Relaxed structures from a DFT study of Mg at the coincidence interface of Mo(110) with Ta-terminated WC-type TaN(0001)

They can include metastable forms and reference structures, such as a clean host or a free molecule. Learned potentials proposed many of the starting structures, and made any amorphous part.

A slab (MgMo90N42Ta56), relaxed in r2SCAN with the first 43 atoms held:
189
Lattice="0 7.7175 0 -13.6428 0 0 0 0 35.09" pbc="T T F"
N -2.921 0.584 13.675
N -5.828 1.098 13.682
N -8.746 1.564 13.696
N -11.68 2.104 13.707
N -0.978 2.755 13.675
N -3.889 3.339 13.678
N -6.8 3.826 13.684
N -9.723 4.302 13.704
N -12.662 4.89 13.697
N -1.952 5.534 13.675
N -4.857 6.083 13.681
N -7.773 6.551 13.688
N -10.701 7.053 13.709
N 0 7.683 13.682
Ta -1.297 1.133 15.141
Ta -12.984 3.204 15.148
Ta -2.275 3.939 15.149
Ta -0.32 6.031 15.143
Ta -11.999 0.39 15.154
Ta -4.219 1.757 15.163
Ta -7.124 2.152 15.162
Ta -10.029 2.562 15.171
Ta -5.192 4.478 15.163
Ta -8.088 4.849 15.164
Ta -11.01 5.319 15.166
Ta -3.247 6.723 15.158
Ta -6.16 7.177 15.162
Ta -9.056 7.554 15.168
Mo -5.319 0.777 17.499
Mo -13.533 0.854 17.535
Mo -8.064 0.914 17.482
Mo -10.793 0.975 17.549
Mo -6.231 3.389 17.485
Mo -0.805 3.413 17.541
Mo -8.98 3.528 17.492
Mo -4.416 5.9 17.528
Mo -7.147 6.01 17.481
Mo -9.89 6.125 17.516
Mo -2.626 0.784 17.587
Mo -3.522 3.332 17.566
Mo -11.696 3.512 17.573
Mo -12.614 6.034 17.56
Mo -1.721 5.962 17.573
Mg -1.625 7.095 4.208
Ta -11.999 0.513 6.492
Ta -1.285 1.093 6.511
Ta -4.209 1.624 6.489
Ta -7.128 2.175 6.501
Ta -10.054 2.717 6.506
Ta -12.981 3.271 6.502
Ta -2.258 3.823 6.485
Ta -5.189 4.377 6.499
Ta -8.108 4.93 6.504
Ta -11.031 5.47 6.504
Ta -0.289 6.006 6.517
Ta -3.269 6.57 6.513
Ta -6.16 7.132 6.501
Ta -9.081 7.687 6.503
N -2.917 0.527 7.963
N -5.839 1.072 7.966
N -8.759 1.615 7.973
N -11.678 2.165 7.969
N -0.958 2.732 7.969
N -3.89 3.278 7.959
N -6.81 3.824 7.97
N -9.731 4.37 7.974
N -12.644 4.916 7.977
N -1.938 5.474 7.962
N -4.874 6.032 7.973
N -7.783 6.578 7.972
N -10.703 7.126 7.97
N -13.621 7.684 7.965
Ta -12.007 0.505 9.381
Ta -1.288 1.068 9.379
Ta -4.213 1.625 9.375
Ta -7.137 2.166 9.381
Ta -10.058 2.708 9.385
Ta -12.98 3.265 9.383
Ta -2.264 3.829 9.375
Ta -5.188 4.379 9.379
Ta -8.11 4.918 9.383
Ta -11.031 5.465 9.386
Ta -0.314 6.028 9.381
Ta -3.236 6.588 9.378
Ta -6.163 7.132 9.381
Ta -9.085 7.671 9.384
N -2.914 0.534 10.819
N -5.835 1.075 10.822
N -8.758 1.602 10.831
N -11.682 2.153 10.83
N -0.964 2.728 10.821
N -3.888 3.289 10.818
N -6.809 3.822 10.825
N -9.732 4.354 10.833
N -12.657 4.916 10.828
N -1.939 5.491 10.819
N -4.861 6.042 10.821
N -7.783 6.57 10.828
N -10.707 7.111 10.832
N -13.632 7.681 10.823
Ta -12.009 0.488 12.271
Ta -1.292 1.083 12.262
Ta -4.215 1.648 12.264
Ta -7.134 2.166 12.27
Ta -10.059 2.683 12.277
Ta -12.984 3.258 12.269
Ta -2.267 3.85 12.262
Ta -5.188 4.397 12.267
Ta -8.109 4.907 12.272
Ta -11.034 5.441 12.276
Ta -0.317 6.03 12.265
Ta -3.241 6.611 12.264
Ta -6.161 7.142 12.268
Ta -9.084 7.651 12.275
Mo -4.436 2.126 19.746
Mo -9.879 2.174 19.735
Mo -7.158 2.153 19.709
Mo -10.792 4.748 19.747
Mo -8.064 4.736 19.712
Mo -5.345 4.705 19.73
Mo -8.971 7.316 19.721
Mo -6.251 7.286 19.715
Mo -1.696 2.13 19.784
Mo -12.621 2.166 19.781
Mo -13.529 4.726 19.797
Mo -2.608 4.696 19.77
Mo -11.708 7.318 19.762
Mo -3.524 7.268 19.759
Mo -0.79 7.286 19.798
Mo -13.523 0.863 21.992
Mo -10.791 0.872 21.975
Mo -8.07 0.868 21.955
Mo -5.348 0.855 21.962
Mo -2.621 0.858 21.989
Mo -11.698 3.44 21.984
Mo -8.977 3.444 21.96
Mo -6.256 3.432 21.956
Mo -3.53 3.426 21.981
Mo -0.796 3.435 21.993
Mo -12.609 6.01 21.989
Mo -9.884 6.018 21.967
Mo -7.164 6.009 21.954
Mo -4.439 5.997 21.971
Mo -1.71 6.007 21.993
Mo -12.615 2.15 24.215
Mo -1.704 2.15 24.216
Mo -9.884 2.15 24.204
Mo -7.16 2.151 24.199
Mo -4.436 2.152 24.205
Mo -13.525 4.722 24.215
Mo -10.794 4.722 24.21
Mo -8.067 4.724 24.199
Mo -5.345 4.724 24.201
Mo -2.615 4.722 24.214
Mo -11.704 7.295 24.213
Mo -8.976 7.296 24.2
Mo -6.253 7.297 24.2
Mo -3.526 7.296 24.21
Mo -0.793 7.295 24.216
Mo -10.793 0.862 26.449
Mo -8.069 0.863 26.442
Mo -5.345 0.862 26.444
Mo -8.977 3.436 26.444
Mo -6.253 3.435 26.442
Mo -3.528 3.435 26.448
Mo -9.885 6.008 26.446
Mo -7.161 6.008 26.441
Mo -4.437 6.007 26.446
Mo -13.526 0.863 26.454
Mo -2.618 0.863 26.451
Mo -11.704 3.435 26.451
Mo -0.795 3.435 26.453
Mo -12.615 6.008 26.453
Mo -1.707 6.008 26.452
Mo -12.616 2.147 28.575
Mo -9.885 2.146 28.574
Mo -7.16 2.149 28.572
Mo -4.434 2.155 28.575
Mo -1.705 2.154 28.576
Mo -13.527 4.722 28.576
Mo -10.795 4.718 28.575
Mo -8.068 4.72 28.572
Mo -5.343 4.727 28.573
Mo -2.614 4.727 28.576
Mo -11.705 7.291 28.575
Mo -8.977 7.291 28.573
Mo -6.252 7.297 28.572
Mo -3.524 7.3 28.575
Mo -0.795 7.297 28.576

A slab (MgMo89N42Ta56), relaxed in r2SCAN with the first 43 atoms held:
188
Lattice="0 7.7175 0 -13.6428 0 0 0 0 35.09" pbc="T T F"
N -2.921 0.584 13.675
N -5.828 1.098 13.682
N -8.746 1.564 13.696
N -11.68 2.104 13.707
N -0.978 2.755 13.675
N -3.889 3.339 13.678
N -6.8 3.826 13.684
N -9.723 4.302 13.704
N -12.662 4.89 13.697
N -1.952 5.534 13.675
N -4.857 6.083 13.681
N -7.773 6.551 13.688
N -10.701 7.053 13.709
N 0 7.683 13.682
Ta -1.297 1.133 15.141
Ta -12.984 3.204 15.148
Ta -2.275 3.939 15.149
Ta -0.32 6.031 15.143
Ta -11.999 0.39 15.154
Ta -4.219 1.757 15.163
Ta -7.124 2.152 15.162
Ta -10.029 2.562 15.171
Ta -5.192 4.478 15.163
Ta -8.088 4.849 15.164
Ta -11.01 5.319 15.166
Ta -3.247 6.723 15.158
Ta -6.16 7.177 15.162
Ta -9.056 7.554 15.168
Mo -5.319 0.777 17.499
Mo -13.533 0.854 17.535
Mo -8.064 0.914 17.482
Mo -10.793 0.975 17.549
Mo -6.231 3.389 17.485
Mo -0.805 3.413 17.541
Mo -8.98 3.528 17.492
Mo -4.416 5.9 17.528
Mo -7.147 6.01 17.481
Mo -9.89 6.125 17.516
Mo -2.626 0.784 17.587
Mo -3.522 3.332 17.566
Mo -11.696 3.512 17.573
Mo -12.614 6.034 17.56
Mo -1.721 5.962 17.573
Ta -12.003 0.514 6.506
Ta -1.284 1.071 6.501
Ta -4.21 1.624 6.5
Ta -7.134 2.171 6.505
Ta -10.056 2.718 6.508
Ta -12.978 3.272 6.504
Ta -2.26 3.829 6.5
Ta -5.185 4.379 6.501
Ta -8.108 4.925 6.506
Ta -11.03 5.474 6.507
Ta -0.309 6.03 6.503
Ta -3.235 6.586 6.5
Ta -6.16 7.134 6.503
Ta -9.082 7.68 6.507
N -2.911 0.523 7.968
N -5.835 1.071 7.971
N -8.758 1.614 7.976
N -11.68 2.165 7.975
N -0.961 2.725 7.97
N -3.886 3.28 7.968
N -6.809 3.824 7.972
N -9.732 4.368 7.977
N -12.655 4.924 7.974
N -1.936 5.484 7.968
N -4.86 6.035 7.969
N -7.784 6.577 7.974
N -10.706 7.125 7.976
N -13.629 7.683 7.971
Ta -12.007 0.506 9.383
Ta -1.288 1.07 9.376
Ta -4.213 1.625 9.376
Ta -7.136 2.166 9.381
Ta -10.059 2.708 9.386
Ta -12.982 3.266 9.381
Ta -2.263 3.829 9.376
Ta -5.187 4.379 9.378
Ta -8.111 4.918 9.383
Ta -11.033 5.465 9.385
Ta -0.314 6.027 9.378
Ta -3.238 6.587 9.376
Ta -6.162 7.132 9.379
Ta -9.085 7.671 9.385
N -2.913 0.534 10.819
N -5.835 1.074 10.823
N -8.758 1.602 10.832
N -11.682 2.153 10.831
N -0.964 2.729 10.821
N -3.887 3.29 10.819
N -6.809 3.822 10.825
N -9.733 4.354 10.833
N -12.657 4.916 10.827
N -1.939 5.491 10.819
N -4.861 6.042 10.821
N -7.783 6.57 10.829
N -10.707 7.11 10.833
N -13.632 7.681 10.823
Ta -12.009 0.488 12.272
Ta -1.292 1.083 12.262
Ta -4.215 1.648 12.265
Ta -7.134 2.166 12.27
Ta -10.059 2.683 12.277
Ta -12.984 3.258 12.269
Ta -2.267 3.85 12.262
Ta -5.188 4.398 12.267
Ta -8.109 4.907 12.272
Ta -11.034 5.44 12.276
Ta -0.317 6.03 12.265
Ta -3.241 6.611 12.264
Ta -6.161 7.142 12.268
Ta -9.084 7.651 12.275
Mo -4.434 2.131 19.743
Mo -9.88 2.176 19.736
Mo -7.156 2.157 19.707
Mo -8.065 4.74 19.712
Mo -5.339 4.71 19.731
Mo -10.792 4.752 19.748
Mo -8.969 7.319 19.717
Mo -6.248 7.291 19.713
Mo -1.691 2.134 19.786
Mo -12.622 2.171 19.781
Mo -13.526 4.731 19.799
Mo -2.604 4.7 19.77
Mo -11.708 7.323 19.764
Mo -3.518 7.273 19.761
Mo -0.784 7.29 19.798
Mo -7.16 6.017 21.948
Mo -13.518 0.871 22.001
Mo -10.787 0.881 21.969
Mo -8.067 0.876 21.95
Mo -5.342 0.862 21.957
Mo -2.617 0.864 21.983
Mo -11.697 3.449 21.986
Mo -6.252 3.438 21.95
Mo -3.52 3.432 21.982
Mo -0.789 3.445 22.002
Mo -8.973 3.453 21.956
Mo -12.608 6.015 21.998
Mo -9.885 6.028 21.968
Mo -4.433 6.003 21.967
Mo -1.703 6.014 21.996
Mo -12.605 2.156 24.22
Mo -9.888 2.156 24.204
Mo -7.152 2.159 24.185
Mo -4.428 2.167 24.198
Mo -1.693 2.17 24.226
Mo -13.519 4.732 24.219
Mo -10.791 4.727 24.212
Mo -8.063 4.732 24.187
Mo -5.338 4.737 24.19
Mo -2.607 4.739 24.216
Mo -11.703 7.296 24.223
Mo -8.971 7.302 24.192
Mo -6.249 7.31 24.186
Mo -3.51 7.311 24.21
Mo -0.791 7.31 24.222
Mo -10.779 0.866 26.434
Mo -8.063 0.878 26.425
Mo -5.337 0.873 26.427
Mo -2.619 0.885 26.436
Mo -8.964 3.437 26.416
Mo -0.792 3.441 26.449
Mo -6.25 3.451 26.427
Mo -3.526 3.454 26.442
Mo -12.604 6.027 26.448
Mo -9.872 6.015 26.44
Mo -7.151 6.017 26.426
Mo -4.436 6.032 26.419
Mo -13.519 0.875 26.453
Mo -11.716 3.459 26.478
Mo -1.68 6.009 26.48
Mo -12.526 2.064 28.559
Mo -9.876 2.141 28.58
Mo -4.429 2.147 28.554
Mo -7.158 2.185 28.55
Mo -1.673 2.192 28.573
Mo -10.66 4.704 28.561
Mo -8.058 4.737 28.568
Mo -5.34 4.736 28.568
Mo -2.736 4.768 28.562
Mo -11.722 7.279 28.572
Mo -8.967 7.325 28.553
Mo -6.239 7.288 28.55
Mo -3.519 7.331 28.581
Mo -0.871 7.407 28.562
Mg -13.519 4.735 29.022

A slab (MgMo89N42Ta56), relaxed in r2SCAN with the first 43 atoms held:
188
Lattice="0 7.7175 0 -13.6428 0 0 0 0 35.09" pbc="T T F"
N -2.921 0.584 13.675
N -5.828 1.098 13.682
N -8.746 1.564 13.696
N -11.68 2.104 13.707
N -0.978 2.755 13.675
N -3.889 3.339 13.678
N -6.8 3.826 13.684
N -9.723 4.302 13.704
N -12.662 4.89 13.697
N -1.952 5.534 13.675
N -4.857 6.083 13.681
N -7.773 6.551 13.688
N -10.701 7.053 13.709
N 0 7.683 13.682
Ta -1.297 1.133 15.141
Ta -12.984 3.204 15.148
Ta -2.275 3.939 15.149
Ta -0.32 6.031 15.143
Ta -11.999 0.39 15.154
Ta -4.219 1.757 15.163
Ta -7.124 2.152 15.162
Ta -10.029 2.562 15.171
Ta -5.192 4.478 15.163
Ta -8.088 4.849 15.164
Ta -11.01 5.319 15.166
Ta -3.247 6.723 15.158
Ta -6.16 7.177 15.162
Ta -9.056 7.554 15.168
Mo -5.319 0.777 17.499
Mo -13.533 0.854 17.535
Mo -8.064 0.914 17.482
Mo -10.793 0.975 17.549
Mo -6.231 3.389 17.485
Mo -0.805 3.413 17.541
Mo -8.98 3.528 17.492
Mo -4.416 5.9 17.528
Mo -7.147 6.01 17.481
Mo -9.89 6.125 17.516
Mo -2.626 0.784 17.587
Mo -3.522 3.332 17.566
Mo -11.696 3.512 17.573
Mo -12.614 6.034 17.56
Mo -1.721 5.962 17.573
Mg -12.343 6.545 4.212
Ta -12.004 0.537 6.517
Ta -1.284 1.071 6.489
Ta -4.204 1.628 6.497
Ta -7.132 2.17 6.503
Ta -10.059 2.716 6.505
Ta -12.977 3.266 6.49
Ta -2.264 3.827 6.498
Ta -5.185 4.384 6.5
Ta -8.11 4.92 6.503
Ta -11.01 5.45 6.521
Ta -0.343 6.016 6.515
Ta -3.235 6.584 6.498
Ta -6.159 7.14 6.499
Ta -9.078 7.679 6.494
N -2.915 0.525 7.963
N -5.836 1.072 7.968
N -8.755 1.613 7.969
N -11.677 2.173 7.975
N -0.965 2.723 7.961
N -3.887 3.28 7.966
N -6.808 3.825 7.97
N -9.721 4.36 7.979
N -12.657 4.915 7.968
N -1.95 5.481 7.972
N -4.86 6.035 7.967
N -7.78 6.578 7.967
N -10.697 7.126 7.97
N -13.636 7.687 7.967
Ta -12.007 0.504 9.385
Ta -1.288 1.07 9.375
Ta -4.213 1.625 9.376
Ta -7.136 2.166 9.381
Ta -10.057 2.707 9.388
Ta -12.982 3.266 9.38
Ta -2.264 3.829 9.377
Ta -5.187 4.379 9.378
Ta -8.109 4.918 9.384
Ta -11.033 5.466 9.387
Ta -0.312 6.027 9.381
Ta -3.239 6.588 9.377
Ta -6.162 7.132 9.379
Ta -9.084 7.67 9.382
N -2.914 0.534 10.818
N -5.835 1.074 10.823
N -8.757 1.601 10.831
N -11.683 2.153 10.831
N -0.964 2.728 10.819
N -3.887 3.29 10.819
N -6.808 3.822 10.825
N -9.732 4.354 10.834
N -12.658 4.916 10.827
N -1.939 5.492 10.82
N -4.861 6.043 10.82
N -7.783 6.571 10.828
N -10.707 7.11 10.832
N -13.632 7.681 10.823
Ta -12.009 0.488 12.272
Ta -1.293 1.084 12.261
Ta -4.215 1.648 12.265
Ta -7.134 2.166 12.27
Ta -10.059 2.683 12.277
Ta -12.984 3.258 12.269
Ta -2.267 3.85 12.262
Ta -5.188 4.398 12.266
Ta -8.108 4.907 12.272
Ta -11.034 5.44 12.276
Ta -0.317 6.03 12.265
Ta -3.241 6.611 12.264
Ta -6.16 7.142 12.268
Ta -9.083 7.651 12.274
Mo -4.434 2.132 19.744
Mo -9.878 2.177 19.736
Mo -7.156 2.158 19.707
Mo -8.064 4.741 19.712
Mo -5.34 4.711 19.73
Mo -10.79 4.752 19.748
Mo -8.968 7.32 19.718
Mo -6.247 7.291 19.713
Mo -1.691 2.135 19.785
Mo -12.62 2.171 19.78
Mo -13.526 4.732 19.798
Mo -2.605 4.702 19.77
Mo -11.706 7.324 19.763
Mo -3.518 7.274 19.761
Mo -0.784 7.291 19.797
Mo -13.517 0.873 21.998
Mo -10.785 0.883 21.969
Mo -8.064 0.877 21.95
Mo -5.343 0.865 21.957
Mo -2.616 0.865 21.983
Mo -6.25 3.441 21.953
Mo -3.519 3.431 21.982
Mo -0.789 3.446 21.997
Mo -11.696 3.453 21.981
Mo -8.971 3.454 21.959
Mo -12.605 6.018 21.993
Mo -9.883 6.031 21.968
Mo -7.159 6.018 21.951
Mo -4.433 6.006 21.97
Mo -1.701 6.014 21.991
Mo -12.603 2.161 24.214
Mo -9.882 2.161 24.194
Mo -7.152 2.165 24.189
Mo -4.427 2.165 24.203
Mo -1.689 2.174 24.225
Mo -13.517 4.735 24.223
Mo -10.785 4.735 24.208
Mo -8.06 4.737 24.19
Mo -5.337 4.737 24.193
Mo -2.609 4.736 24.212
Mo -11.703 7.297 24.222
Mo -8.969 7.309 24.197
Mo -6.246 7.309 24.19
Mo -3.513 7.311 24.201
Mo -0.788 7.309 24.215
Mo -13.517 0.878 26.449
Mo -10.788 0.873 26.439
Mo -8.057 0.882 26.43
Mo -5.338 0.875 26.433
Mo -2.605 0.883 26.441
Mo -8.967 3.443 26.42
Mo -6.245 3.456 26.439
Mo -3.517 3.453 26.448
Mo -9.876 6.021 26.446
Mo -7.151 6.018 26.438
Mo -4.428 6.031 26.423
Mo -11.714 3.468 26.45
Mo -0.78 3.451 26.458
Mo -12.611 6.023 26.458
Mo -1.677 6.007 26.452
Mo -12.583 2.135 28.534
Mo -1.693 2.107 28.533
Mo -10.708 4.73 28.543
Mo -2.682 4.749 28.544
Mo -0.808 7.342 28.537
Mo -11.695 7.37 28.532
Mo -4.437 2.137 28.557
Mo -9.876 2.176 28.56
Mo -7.158 2.199 28.56
Mo -8.095 4.745 28.569
Mo -5.297 4.734 28.569
Mo -8.953 7.342 28.556
Mo -6.234 7.28 28.56
Mo -3.512 7.302 28.562
